DFT results

Pb2ZrTiO6 in R3m, Ir on Ti's site
functional: DD-RSH-CAM
no-phonon line energy for electron trapping by the defect in charge state 0: 2.58 eV
relaxation energy for electron capture in charge state 0: 0.85 eV
average phonon energy for electron capture in charge state 0: 78 meV
lower bound on the Huang–Rhys factor S for electron capture in charge state 0: 10.8
classical CC-diagram barrier to nonradiative electron trapping by a defect of charge 0: 0.89 eV
free-to-bound emission peak (radiative electron capture, initial q = 0): 1.73 eV